Computed values

| Formula | Space group | System | Theory | Remark | Result |
|---|---|---|---|---|---|
| HfTa₂TiSe₈ | Cm, monoclinic | - | r2SCAN+D3(BJ) | - | density of states within about 0.4 eV of the Fermi level 0.389 states/eV per atom |
| Ba₃NiO₄ | R-3c, rhombohedral | - | BLYP | - | computed gap between filled and empty levels 0.724 eV |
| Nb10Ga3Sn3 | P1 | neutral H interstitial, 32-atom cell | r²SCAN | - | largest shift of a host atom 0.053 Å |
| Ta2V2GaGe | C2/m | - | GGA-PBEsol | - | density of states within about 0.4 eV of the Fermi level 0.718 states/eV per atom; shear modulus (Hill average) 105.7 GPa; Young's modulus (Hill average) 269.8 GPa; energy of mixing from TaVGa and TaVGe in the Imma structure -15.99 meV/atom; Poisson's ratio (Hill average) 0.277; longitudinal speed of sound in a polycrystal 5.492 km/s |
| In₄Al₁₂SnSb₁₅ | Imm2, orthorhombic | - | PBEsol+D3 | - | computed widest gap near the Fermi level 0.733 eV; computed gap between filled and empty levels 0.000 eV |
| ZrNb₂MoS₈ | P3m1, trigonal | bismuth replacing niobium (site 1 of 2), 1 of 6 replaced | HSE | doubtful | net spin moment of the cell 3.929 μB |
| WAl12 | Im-3 | Pb substituting for W, 1 in 4 | mBEEF | doubtful: it includes the strain energy of another functional's geometry | substitution energy 3.39 eV |
| Li₄Si₂Se₃S₃ | P1, triclinic | - | GGA-PBEsol | - | energy of formation -0.96 eV per atom |
| K3AlO3 | C2/m | neutral K vacancy (site 2 of 3), 28-atom cell | TASK | - | net spin moment of the cell 1 μB; largest spin moment on one atom 0.160 μB |
| Sc₄In₂O | I4/mmm, tetragonal | - | r²SCAN | - | lattice constant a 4.329 Å; lattice constant c 15.29 Å |
| SrTaIr₂Al | I-4m2, tetragonal | - | GGA-PBEsol | - | bulk modulus 139 GPa |
| Ag₂Pd₃Sn | C2/m, monoclinic | (010) face, 6.2 Å slab | GGA-PBEsol | - | computed band gap 0.00 eV |
| RbNaMg2P2 | P4mm | As substituting for P (site 2 of 2), 25% As | HSE | doubtful | change in volume per atom 1.480 % |
| CoNi₂ | - | (001) film, approximately 12 Å thick, {111} in cubic notation, with iron replacing the outermost nickel | HSE | - | density of states within about 0.2 eV of the Fermi level 0.282 states/eV per atom; spin polarisation near the Fermi level -27.37 %; largest spin moment on one atom 3.321 μB |
| ZrMo₃S₅Te₃ | P3m1, trigonal | phosphorus replacing sulfur (site 4 of 5), 1 of 20 replaced | HSE06+D3(BJ) | doubtful: the run may have ended in a false, metastable or unconverged electronic or spin state | net spin moment of the cell 0.726 μB; largest spin moment on one atom 0.178 μB |
| Ga₇N₂P₂As₃ | P1, triclinic | neutral gallium vacancy defect (site 4 of 7), 28-atom simulation cell, with respect to the elemental phases | r²SCAN | doubtful | defect formation energy 3.18 eV |
| AcGaF6 | R-3m | (11-20) surface, 3.6 Å film | HSE | - | computed smallest direct gap 7.963 eV |
| Zr3Fe2Ir | P4/mmm | - | GGA-PBEsol | - | lattice constant a 3.183 Å; lattice constant c 9.538 Å |
| PbSnSe₂ | Cmmm, orthorhombic | (001) face, 15.1 Å slab | r²SCAN | - | electron affinity 3.65 eV |
| AlB₃P₂As₂ | P3m1, trigonal | - | r²SCAN | - | lattice constant a 3.403 Å; lattice constant c 11.66 Å |
| La3Te2S | P-3m1 | (10-10) surface, 11.2 Å film | GGA-PBEsol | - | surface energy 1.08 J/m² |
| La₂Pt₂SbP | P3m1, trigonal | neutral antimony antisite on the phosphorus site, 24-atom simulation cell, with respect to the elemental phases | r²SCAN | - | defect formation energy 0.44 eV |
| TaW₃Mo₄Ru₄Pt₄ | Immm, orthorhombic | - | r²SCAN | - | volume 15.0 Å³ per atom |
| Ag₈Sn₃ | C2/m, monoclinic | antimony replacing tin (next to 11 Ag and 1 Sn), 1 of 9 replaced | vdW-DF | - | density of states within about 0.4 eV of the Fermi level 0.309 states/eV per atom |